crystal & system & functional & remark & result \\
\hline
AlN(0001), with NH2 on three in four of the top Al atoms and NH3 on the rest, carrying the product of Ru(chd)(CO)3 → Ru(chd)(CO)2* + CO & reaction Ru(chd)(CO)2* + H2 → Ru(chd)(CO)(H2)* + CO (with further changes of bonds), surface cell area 1.00 nm² & HSE06-D3(BJ)//r²SCAN+rVV10 & not checked against measurements; a higher saddle may lie on the way; other bonds change too; the ligand could probably leave far faster unaided; the polar slab has an unscreened field; the reference surface relaxed to a lower form; the saddle may be that of another motion; the surface rearranged as it relaxed & highest energy barrier from a minimum lying on the path itself 2.32 eV \\
clean (110) surface of molybdenum & reaction C2H5O* → C2H4O + H* at a full inhibitor layer of ethanol (bound by EtOH → C2H5O* + ½ H2; 5.9 per nm²), surface cell area 1.54 nm² & r²SCAN+rVV10 & this method missed its lab check on layers' densities and losses & highest energy barrier from a minimum lying on the path itself 0.73 eV; energy of desorption of the volatile product 1.76 eV \\